DFT results

Formula	Space group	Method	Shear modulus of elasticity [GPa]	Young's modulus E [GPa]
Zn8TeSe2S5	C2, monoclinic	DFT (r2SCAN)	33	85
normal spinel magnesium orthostannate	-	DFT (r2SCAN)	73	190